Task: estimate the TM result for Ni3AgAl2 [P4/mmm].
Answer: mean density of states in a window of roughly ±0.4 eV centred on EF 0.479 states/eV per atom

Task: estimate the TM result for neutral F_i in In2AlSb3 [Pmmn] (24-atom cell).
Answer: mean density of states in a window of roughly ±0.4 eV centred on EF 0.351 states/eV per atom

Task: estimate the HSE06 hybrid DFT result for the (100) surface of Cd4SSe2Te [I-42m] (12.2 Å film) (remark: doubtful: the cell's symmetry or starting geometry may have kept it from a lower structure).
Answer: conduction band minimum below the vacuum level 3.96 eV

Task: estimate the HSE06 hybrid DFT result for Cd_Au (site 1 of 2) in La2Au3Ag [Fmmm] (1 in 18).
Answer: mean density of states in a window of roughly ±0.4 eV centred on EF 0.607 states/eV per atom

Task: estimate the DFT (PBEsol) result for O_S (site 5 of 6) in Mg3CdZn2S6 [R3m] (1 in 18) (remark: doubtful: it relaxed to a cell whose proportions differ from the given one's by over 8%).
Answer: computed max. energy gap near EF 1.816 eV and computed energy of the lowest unoccupied state relative to the highest occupied state 1.816 eV

Q: What does HSE06 hybrid DFT give for the MgSbSe2I(100) surface [C2/m] (6.6 Å film)?
A: The computed energy band gap is 1.58 eV.

Q: What does HSE03 give for a 2D form of ZrMoSe4 [Cm] (2 layers)?
A: The computed minimum direct energy gap is 0.626 eV.

Task: estimate the DFT (PBEsol) result for Hf5MnSb2 [I4/mcm].
Answer: mean density of states in a window of roughly ±0.4 eV centred on EF 0.879 states/eV per atom, spin polarization near the Fermi level 7.52 % and maximum local spin moment 0.987 μB

Task: estimate the DFT (PBEsol) result for MoCu5 [R-3c].
Answer: mean density of states in a window of roughly ±0.4 eV centred on EF 0.783 states/eV per atom

Q: What does r2SCAN meta-GGA give for the FeGeO3 clinopyroxene(001) surface [C2/c] (5.0 Å film)?
A: The specific surface energy is 0.87 J/m^2.

Task: estimate the DFT (PBEsol) result for the CuInS2(11-20) surface [R3m] (7.8 Å film).
Answer: E_vac − E_VBM 4.87 eV
Experiment gives CuInS2 (I-42d) an ionisation energy of 5.05 eV.

Task: estimate the r2SCAN meta-GGA result for the Co2AgAl(11-20) surface [P-6m2] (8.0 Å film).
Answer: mean density of states in a window of roughly ±0.2 eV centred on EF 0.577 states/eV per atom, spin polarization near the Fermi level -30.53 % and maximum local spin moment 1.874 μB

Q: What does HISS give for neutral Vac_S (3-fold site) in Mn4GeS8 [R-3m] (26-atom cell)?
A: The net spin magnetization integrated over the cell is 30.07 μB and the maximum local spin moment is 4.426 μB.

Q: What does DFT-LDA give for Ag2CuSbS4 [I-42m] (remark: doubtful: the average over energy may be far from the value at the Fermi level itself, and can even change the other way)?
A: The mean density of states in a window of roughly ±0.4 eV centred on EF is 0.238 states/eV per atom.

Task: estimate the HSE06 hybrid DFT result for the FeIr2Pd(11-20) surface [R3m] (4.0 Å film).
Answer: mean density of states in a window of roughly ±0.2 eV centred on EF 0.382 states/eV per atom, spin polarization near the Fermi level 29.94 % and maximum local spin moment 3.504 μB

Task: estimate the PET-MAD-S 1.6 (machine-learned potential) result for neutral As_i in Ga2Al6As5Sb3 [Cm] (48-atom cell, from the pure elements).
Answer: E_f 2.60 eV